Computed values

crystal & system & method & Hirshfeld partial charge on nickel [e] & spin population (Hirshfeld) of the nickel atom \\
\hline
gaseous Ni(CO)3(CNMe)⁻ & doublet, in loosely held pieces, anion of: tricarbonyl(methyl isocyanide)nickel & ωB97X-D3(BJ) & -0.19 & 0.09 \\